Simulation summary

- ordered AlP0.75As0.25 [Pmm2, #25]: DFT (PBEsol) E_form -0.54 eV/atom
- Cl3 H1 Rb4 [Pm-3m, #221]: GW (G0W0@r²SCAN) calculated VBM–CBM gap 5.90 eV
- Au1 Ba1 Sn1 [P6_3/mmc, #194]: DFT (PBEsol) K_0 47 GPa
- O1 Sn1 Ti1 [P3m1, #156], on the lattice of HfSnO: HSE06 hybrid DFT calculated VBM–CBM gap 0.00 eV
- Al2 As6 Ga2 In3 Sb1 [Cm, #8]: HSE06 hybrid DFT direction-averaged hole mass m_h (harmonic mean) 0.163 mₑ, mixing energy relative to In3Ga4SbAs6 and In3Al4SbAs6 in the Cm structure -1.605 meV/atom
- Cd2 Mg1 Te5 Zn2 [R3m, #160]: SCAN calculated smallest valence-to-conduction band gap at the same k-point 1.079 eV
- AgAuAl2O4 [P-6m2]: ωB97X calculated VBM–CBM gap 6.45 eV
- Cl1 Li1 O2 [Cmcm, #63], at 1 GPa: DFT-LDA calculated VBM–CBM gap 2.18 eV